First-principles data

When Am9O16 (space group P-1) is calculated with r2SCAN meta-GGA, the D(E_F) with spin-orbit interaction is 0.57 per eV per atom. We ran r2SCAN meta-GGA on Ga3IrHf4 (space group Pmm2) and found that its D(E_F) with spin-orbit interaction is 0.48 per eV per atom. We ran r2SCAN meta-GGA on TaCaB4 (space group P6/mmm) and found that its D(E_F) with spin-orbit interaction is 0.30 per eV per atom and its cohesive energy per atom with spin-orbit coupling (SOC) is 6.32 eV/atom. We ran r2SCAN meta-GGA on SnZn2Au9Ca2 (space group C222) and found that its D(E_F) with spin-orbit interaction is 0.39 per eV per atom. When AlAu2Ti3 (space group P4/mmm) is calculated with r2SCAN meta-GGA, the D(E_F) with spin-orbit interaction is 0.56 per eV per atom. When Au8Ag4Ba (space group I4/mmm) is calculated with r2SCAN meta-GGA, the D(E_F) with spin-orbit interaction is 0.21 per eV per atom. When CuPdSrSb2 (space group I-4m2) is calculated with r2SCAN meta-GGA, the D(E_F) with spin-orbit interaction is 0.25 per eV per atom. We ran r2SCAN meta-GGA on YMg4Au2 (space group P42/mnm) and found that its D(E_F) with spin-orbit interaction is 0.58 per eV per atom. We ran r2SCAN meta-GGA on IrCoHf (space group Imma) and found that its D(E_F) with spin-orbit interaction is 0.48 per eV per atom and its cohesive energy per atom with spin-orbit coupling (SOC) is 6.31 eV/atom. When HfY4As5 (space group I4/m) is calculated with r2SCAN meta-GGA, the D(E_F) with spin-orbit interaction is 0.20 per eV per atom. We ran r2SCAN meta-GGA on Ba5Pt2Au (space group Cmcm) and found that its D(E_F) with spin-orbit interaction is 0.41 per eV per atom. We ran r2SCAN meta-GGA on Sn2Pd5Rh (space group Pbam) and found that its D(E_F) with spin-orbit interaction is 0.69 per eV per atom.